Calculated properties

[r2SCAN meta-GGA] RbDyP2O7 (space group No. 14): formation energy per atom = -2.92 eV per atom
[r²SCAN+rVV10] Tl4BaS7 (space group No. 31): formation energy per atom = -0.58 eV per atom
[r²SCAN+rVV10] Hf3Bi (space group No. 82): formation energy per atom = -0.17 eV per atom
[r2SCAN meta-GGA] LaMo2Si2C (space group No. 123): formation energy per atom = -0.51 eV per atom
[r2SCAN meta-GGA] BaAgTiSbO6 (space group No. 216): formation energy per atom = -2.23 eV per atom
[HSEsol] SrLaTi2O5N (space group No. 7): formation energy per atom = -3.16 eV per atom
[r²SCAN+rVV10] GePo (space group P213): formation energy per atom = 0.11 eV per atom
[r2SCAN meta-GGA] Hg2ZnTe2Se (space group Imm2): formation energy per atom = -0.35 eV per atom